| crystal | symmetry | case | method | remark | mean electron effective mass [m_e] |
|---|---|---|---|---|---|
| monoclinic Cs2TeSOF4 | No. 8 | - | PBEsol | - | 0.99 |
| tetragonal KNa2PO4 | No. 121 | - | HSE06 | - | 0.50 |
| Ge4I3Br5 | Cm | - | rVV10 | - | 0.33 |
| tetragonal RbCsMgCl4 | No. 107 | - | HSE06 | - | 0.40 |
| monoclinic SrGeAs2O8 | No. 12 | - | HSE06 | - | 0.44 |
| monoclinic Cs3RbPd2Se4 | No. 5 | - | PBEsol | doubtful | 0.84 |
| Cu4ZrS4 | I-42m | - | MS-B86bl | doubtful | 0.59 |
| monoclinic Sr2Ca4Te5Se | No. 12 | - | MS0 | doubtful | 0.38 |
| rhombohedral SnBiTe3 | No. 148 | - | r²SCAN+D3(BJ) | - | 0.10 |
| orthorhombic Cd2PbSe2S2 | No. 42 | - | PBEsol | doubtful: the gap is so narrow that the bands may be inverted | 0.06 |
| tetragonal InB4N5 | No. 119 | - | SG4 | doubtful | 5.76 |
| triclinic RbAlBr3Cl3 | No. 1 | - | r2SCAN | doubtful | 1.14 |
| monoclinic BeSnPAs | No. 9 | - | PBEsol | - | 0.31 |
| cubic Na2SrOsO6 | No. 225 | - | PBEsol | - | 0.73 |
| trigonal Cd2Hg2SeTe3 | No. 156 | - | MVS | - | 0.13 |
| trigonal NaLuPoTe | No. 156 | SL with (m, n) = (3, 3) | PBEsol | - | 0.44 |
| trigonal Al3AsSb2 | No. 156 | - | LDA | - | 0.09 |
| orthorhombic CsKCu2Cd2S4 | No. 35 | - | r2SCAN | - | 0.41 |
| BaBi2Al2O7 | R32 | - | AM05 | - | 0.89 |
| orthorhombic zirconium germanate | No. 65 | - | PBEsol | - | 0.37 |
| rhombohedral MgLa2ZrO6 | No. 146 | - | mBEEF | - | 3.70 |
| AsSb3Se3Te3 | Pm | - | r²SCAN+rVV10 | doubtful: the gap is so narrow that the bands may be inverted | 0.18 |
| rhombohedral YAgOTe | No. 166 | - | r2SCAN | - | 0.32 |
| trigonal Cd3ZnSTe3 | No. 156 | - | TASK | - | 0.18 |
| tetragonal potassium oxide | No. 136 | - | PBEsol | - | 0.37 |
| triclinic AuPbAsO4 | No. 2 | - | r²SCAN+rVV10 | - | 0.66 |
| monoclinic Na2CdGeSe2S2 | No. 5 | - | PBEsol | - | 0.45 |
| tetragonal AgAuAl2Se4 | No. 82 | - | r2SCAN | - | 0.13 |
| monoclinic Cs2TlInO4 | No. 10 | - | TASK | - | 0.38 |
| cubic NaK2P | No. 225 | - | PBEsol | doubtful: the gap is so narrow that the bands may be inverted | 0.08 |
| orthorhombic Al4AsP3 | No. 25 | - | r2SCAN | - | 0.31 |
| tetragonal Mg4Cu4AsP3 | No. 107 | - | rMS-RPBEl | doubtful: the gap is so narrow that the bands may be inverted | 0.48 |